Within rev-vdW-DF2, the band of the O-H stretch of weakly hydrogen-bonded OH bonded to Hf and Si (one mode per cell) at the reacting site after the step B-O-H* + Hf(NMe2)4 → B-O-Hf(NMe2)3* + HNMe2 (earlier: BCl3 binds at O-H and loses Cl as HCl, then H2O replaces the grafted group's Cl with OH, releasing HCl (twice)) on (101)-oriented alpha-cristobalite SiO2 with 4.9 Q3 Si-OH surface sites per nm² (1.6 nm² cell) (remark: such values missed their lab check in r2SCAN+rVV10; the product may have lower forms) is found to have a harmonic wavenumber of 3472 cm-1.